Computed values

Within PBEsol, a two-dimensional crystal of ZrPtSe4 is found to have an E_f of -0.7 eV/atom. NbTaK2O6 in Fm-3m, #225 was studied in PBEsol, where its crystallographic density D_x equals 5.864 g cm⁻³, its ⟨d_NN⟩ equals 2.158 Å and its a equals 7.976 Å.